Calculated properties

Within DFT-r2SCAN, Ga4Al2PBi2Sb3 (P1) is found to have an enthalpy of formation of -0.16 eV atom⁻¹.